Simulation summary

compound, symmetry, system, observed, method, result
PdIn32As7P24, Cm, -, -, r2SCAN+rVV10, mean atomic volume 26 Å³/atom
La2NiPt, "Amm2, no. 38", -, -, "a learned potential, on slabs that it relaxed and DFT didn't", "mean surface energy γ of the equilibrium morphology (slabs relaxed by ML force field, not by DFT) 1.139 J/m2; surface area share of the dominant form in the equilibrium morphology (slabs relaxed by ML potential, not DFT) 40 %; Wulff shape flatness (MLIP-relaxed slabs, no DFT relaxation) 1.1; elongation of the Wulff construction from slabs optimized with a machine learning interatomic potential but not with DFT 1.06; sphericity of the equilibrium crystal shape from slabs relaxed with a machine-learning potential rather than DFT 0.93"
antipolar orthorhombic hafnia, -, -, -, DD-RSH-CAM with spin-orbit coupling, calculated DD-RSH-CAM minimum direct gap minus fundamental gap 0.17 eV
Ca2Cu2Zn15, "R-3m, no. 166", -, -, PBEsol, mean atomic volume 15 Å³/atom
Sn7GeO16, "Immm, no. 71", spin-restricted, -, r2SCANh, theoretical density 6.91 g/cm³
HfTi2C3, "Immm, no. 71", -, -, "r2SCAN, from the Fermi surface", average Drude plasma frequency 3.64 eV
Nb2CuSi2, "P4/mbm, no. 127", (100) slab, -, r2SCAN, γ_surf 1.8 J/m2
Cu2GaAlSe4, "I-4, no. 82", -, -, TASK, calculated TASK lowest direct band gap minus fundamental band gap 0.00 eV
Cu24Al7Ge, "Imm2, no. 44", -, -, r2SCAN, ΔEf -0.2 eV per atom
AgHf14ZrO32, P1, -, -, r2SCAN, ΔEf -3.5 eV per atom
Sc3P2S, Immm, (103) surface, -, PBEsol, γ_surf 0.8 J/m2
Ga3AlAs4, I-42m, (001) surface, -, r2SCAN, γ_surf 1.0 J/m2
NaPb2BiO6, "R3, no. 146", -, -, HSE06, ΔEf -1.0 eV per atom
Cu2NiTeO6, "I2_12_12_1, no. 24", -, -, r2SCAN+U, maximum local magnetic moment 1.68 μ_B; net magnetization 0.11 T; energy of the lowest non-ferromagnetic order relative to the ferromagnetic state -15 meV per magnetic atom
CuAlSiSe4, "I-4, no. 82", -, CuAlSiSe4 (tetragonal): density = 4.23 g/cm³, HSE06, "calculated smallest direct band-gap energy Eg,dir 3.23 eV; theoretical density 4.37 g/cm³; energy relative to the most stable decomposition products 21 meV per atom"
BaSr11Co6Si12O42, "P1, no. 1", -, -, r2SCAN+U, maximum local magnetic moment 2.51 μ_B; net magnetization 0.00 T; energy of the lowest non-ferromagnetic order relative to the ferromagnetic state -3 meV per magnetic atom
Hg2CdTe2S, "Cmc2_1, no. 36", (100) slab, -, r2SCAN, γ_surf 0.1 J/m2
Ga4Se3S, "Cm, no. 8", -, -, HSE06, calculated electronic band gap 2.0 eV
TiTaC2, "R-3m, no. 166", dilute-limit B incorporation, -, r2SCAN, solution energy of B on the C site -0.32 eV; enthalpy of solution of B substituting for C at the solubility limit 0.76 eV; ΔV per B-for-C substitution 1.9 Å^3
TaNbO4, "I4_1, no. 80", (110) slab, -, r2SCAN, γ_surf 1.1 J/m2
Rb3InSb2, Ibam, -, -, HSE06, calculated electronic band gap 1.2 eV
SrLuCuSe3, "Cmcm, no. 63", -, -, HSE06, calculated electronic band gap 1.9 eV
Sc7Pt2S2, "Imm2, no. 44", -, -, r2SCAN, ΔEf -1.3 eV per atom
tungsten (W), "Pm-3n, no. 223", -, "W (Im-3m): shear modulus = 161 GPa (polycrystal, 293 K), Young's modulus = 411 GPa (fiber)", r2SCAN, modulus of rigidity 145 GPa; Young's modulus (Y) 377 GPa